Calculated properties

Task: estimate the DFT-r2SCAN result for ZnGa2TeS3 (P1).
Answer: bulk modulus 48 GPa

Q: What does DFT-r2SCAN give for strontium scandate (#15)?
A: The bulk modulus is 135 GPa.

Q: What does r2SCAN+rVV10 give for C12H20O4 (P21)?
A: The bulk modulus is 12 GPa.

Q: What does DFT-r2SCAN give for Hf$_{6}$Ni$_{7}$Ga$_{16}$ (#225)?
A: The bulk modulus is 144 GPa.

Q: What does DFT-r2SCAN give for Y$_{8}$RuZn$_{2}$ (#12)?
A: The bulk modulus is 55 GPa.

Q: What does DFT-r2SCAN give for MgRhPt$_{2}$ (#123)?
A: The bulk modulus is 204 GPa.

Task: estimate the r2SCAN+U result for Ba(VO)$_{2}$(HSeO$_{3}$)$_{2}$(SeO$_{3}$)$_{2}$ (#14).
Answer: bulk modulus 45 GPa

Q: What does DFT-r2SCAN give for Zr$_{4}$SiAs (#124)?
A: The bulk modulus is 132 GPa.

Task: estimate the DFT-r2SCAN result for PdP$_{2}$O$_{6}$ (#53).
Answer: bulk modulus 36 GPa

Task: estimate the r2SCAN+rVV10 result for nido-hexaborane (#36).
Answer: bulk modulus 8 GPa

Task: estimate the DFT-r2SCAN result for BiGa$_{2}$S$_{4}$ (#126).
Answer: bulk modulus 25 GPa

Task: estimate the DFT-r2SCAN result for PdPtAuZn (#99).
Answer: bulk modulus 181 GPa

Task: estimate the DFT-r2SCAN result for La$_{2}$Pd$_{4}$Ge$_{3}$P (#115).
Answer: bulk modulus 117 GPa

Task: estimate the DFT-r2SCAN result for BaMgGe$_{2}$ (#62).
Answer: bulk modulus 45 GPa

Task: estimate the DFT-r2SCAN result for dicobalt silicide (#62).
Answer: bulk modulus 237 GPa

Task: estimate the r2SCAN+rVV10 result for C$_{14}$H$_{26}$NiO$_{6}$ (#2).
Answer: bulk modulus 13 GPa

Q: What does DFT-r2SCAN give for Mg3In (P63/mmc)?
A: The bulk modulus is 44 GPa.

Q: What does DFT-r2SCAN give for Hf$_{3}$TaN (#221)?
A: The bulk modulus is 176 GPa.

Task: estimate the DFT-r2SCAN result for Nb$_{6}$MoNi (#139).
Answer: bulk modulus 192 GPa

Q: What does DFT-r2SCAN give for La$_{2}$Ir$_{4}$Ge$_{3}$P (#115)?
A: The bulk modulus is 166 GPa.

Q: What does DFT-r2SCAN give for Mn2Co3IrAl2 (P-4m2)?
A: The bulk modulus is 202 GPa.

Task: estimate the DFT-r2SCAN result for Y$_{3}$NiGa$_{3}$Sn$_{2}$ (#189).
Answer: bulk modulus 73 GPa

Q: What does DFT-r2SCAN give for Y$_{8}$NiAl$_{3}$ (#186)?
A: The bulk modulus is 55 GPa.

Q: What does r2SCAN+rVV10 give for C$_{6}$H$_{8}$O$_{6}$U (#2)?
A: The bulk modulus is 19 GPa.

Task: estimate the r2SCAN+rVV10 result for La$_{4}$SiAsS$_{2}$ (#10).
Answer: bulk modulus 73 GPa

Q: What does DFT-r2SCAN give for La$_{2}$FeCuC (#123)?
A: The bulk modulus is 79 GPa.

Q: What does DFT-r2SCAN give for W$_{2}$Ir$_{9}$Pd (#123)?
A: The bulk modulus is 350 GPa.

Q: What does r2SCAN+rVV10 give for LaYAsSe (#160)?
A: The bulk modulus is 78 GPa.

Q: What does DFT-r2SCAN give for AgHgAsS3 (Cc)?
A: The bulk modulus is 36 GPa.

Q: What does DFT-r2SCAN give for La6AgIn (I4/mmm)?
A: The bulk modulus is 37 GPa.

Task: estimate the r2SCAN+rVV10 result for Y$_{2}$N (#166).
Answer: bulk modulus 82 GPa

Q: What does DFT-r2SCAN give for Ta$_{3}$MoS$_{6}$ (#182)?
A: The bulk modulus is 117 GPa.